DFT results

oxygen vacancy in amorphous In–Zn–O (In:Zn = 5:1), 174-atom sample no. 5, Fermi level at the conduction band minimum, against ½O2 / DD-PBE0 (remark: a learned potential made the glass; not checked against measurements; corrected for the glass's own relaxation) / E_form (q = +2, most stable site): 1.78 eV
oxygen vacancy in amorphous Ga–Zn–O (Ga:Zn = 2:1), 168-atom sample no. 6, Fermi level at the conduction band minimum, against ½O2 / r²SCAN (remark: a learned potential made the glass; not checked against measurements; corrected for the glass's own relaxation) / E_form (q = 0, most stable site): 2.73 eV
an O vacancy in amorphous In-Zn oxide (In:Zn = 1:3), 153-atom sample no. 4, Fermi level at the conduction band minimum, against ½O2 / HSE06 (relaxed in HSE06) (remark: a learned potential made the glass; not checked against measurements) / E_form (q = +2, most stable site): 2.19 eV / E_form (q = 0, most stable site): 2.56 eV
hydrogen interstitial in melt-quenched amorphous InGaZnO4 (270 K/ps), 168-atom sample no. 4, Fermi level at the conduction band minimum, against ½H2 / r²SCAN (remark: a learned potential made the glass; not checked against measurements) / E_form (q = +1, most stable site): -1.32 eV / defect formation energy at the lowest-energy site (q = -1, only the hydride counted for q = -1): 0.50 eV
H at an interstitial site in amorphous In-Ga-Zn oxide (In:Ga:Zn = 1:1:2 at. ratio), 162-atom sample no. 7, Fermi level at the conduction band minimum, against ½H2 / DD-PBE0 (remark: a learned potential made the glass; not checked against measurements; corrected for the glass's own relaxation) / E_form (q = +1, most stable site): -0.52 eV
amorphous indium gallium oxide (In:Ga = 1:1 in atomic ratio) with interstitial hydrogen, 180-atom sample no. 1, Fermi level at the conduction band minimum, against ½H2 / HSE06 (relaxed in HSE06) (remark: a learned potential made the glass; not checked against measurements) / E_form (q = +1, most stable site): -1.09 eV / defect formation energy at the lowest-energy site (q = -1, only the hydride counted for q = -1): 0.78 eV
H at an interstitial site in amorphous In-Ga-Zn oxide (In:Ga:Zn = 5:1:6 at. ratio), 162-atom sample no. 3, Fermi level at the conduction band minimum, against ½H2 / HSE06 (remark: a learned potential made the glass; not checked against measurements; includes a lasting rearrangement of the glass) / lowest formation energy over all sites for a hydroxyl next to two trapped electrons at charge -1: 0.06 eV
interstitial H in amorphous In-Zn oxide (In:Zn = 1:5), 150-atom sample no. 6, Fermi level at the conduction band minimum, against ½H2 / DD-PBE0 (remark: a learned potential made the glass; not checked against measurements; includes a lasting rearrangement of the glass) / lowest formation energy over all sites for a hydroxyl next to two trapped electrons at charge -1: 0.20 eV
interstitial H in amorphous In-Ga-Zn oxide (In:Ga:Zn = 4:1:1), 174-atom sample no. 4, Fermi level at the conduction band minimum, against ½H2 / DD-PBE0 (remark: a learned potential made the glass; not checked against measurements; includes a lasting rearrangement of the glass) / lowest formation energy over all sites for a hydroxyl next to two trapped electrons at charge -1: -0.09 eV
H at an interstitial site in amorphous In-Ga-Zn oxide (In:Ga:Zn = 10:1:1 at. ratio), 177-atom sample no. 6, Fermi level at the conduction band minimum, against ½H2 / HSE06 (remark: a learned potential made the glass; not checked against measurements) / E_form (q = +1, most stable site): -1.57 eV / defect formation energy at the lowest-energy site (q = -1, only the hydride counted for q = -1): 0.68 eV
an O vacancy in amorphous Ga-Zn oxide (Ga:Zn = 1:5), 150-atom sample no. 5, Fermi level at the conduction band minimum, against ½O2 / HISS (remark: a learned potential made the glass; not checked against measurements) / E_form (q = +2, most stable site): 4.13 eV / E_form (q = 0, most stable site): 3.15 eV
a-In2O3 containing one V_O, mean over samples, Fermi level at the conduction band minimum, against ½O2 / HSE06 (relaxed in HSE06) (remark: a learned potential made the glass; not checked against measurements) / E_form (q = +2, most stable site): 1.09 eV / E_form (q = 0, most stable site): 2.24 eV
amorphous indium gallium oxide (In:Ga = 3:1 in atomic ratio) with interstitial hydrogen, 180-atom sample no. 4, Fermi level at the conduction band minimum, against ½H2 / HISS (remark: a learned potential made the glass; not checked against measurements) / E_form (q = +1, most stable site): -0.84 eV / defect formation energy at the lowest-energy site (q = -1, only the hydride counted for q = -1): 0.46 eV / lowest formation energy over all sites for a hydroxyl next to two trapped electrons at charge -1: 0.46 eV
H at an interstitial site in amorphous In-Sn-Zn oxide (In:Sn:Zn = 3:1:2 at. ratio), 145-atom sample no. 1, Fermi level at the conduction band minimum, against ½H2 / HSE06 (remark: a learned potential made the glass; not checked against measurements; includes a lasting rearrangement of the glass) / lowest formation energy over all sites for a hydroxyl next to two trapped electrons at charge -1: -0.04 eV
H at an interstitial site in amorphous In-Ga-Zn oxide (In:Ga:Zn = 2:1:2 at. ratio), 161-atom sample no. 5, Fermi level at the conduction band minimum, against ½H2 / DD-PBE0 (remark: a learned potential made the glass; not checked against measurements) / E_form (q = +1, most stable site): -0.96 eV / defect formation energy at the lowest-energy site (q = -1, only the hydride counted for q = -1): 0.22 eV
oxygen vacancy in amorphous In–Ga–Zn–O (In:Ga:Zn = 1:4:1), 174-atom sample no. 7, Fermi level at the conduction band minimum, against ½O2 / r²SCAN (remark: a learned potential made the glass; not checked against measurements) / E_form (q = +2, most stable site): 2.69 eV / E_form (q = 0, most stable site): 2.99 eV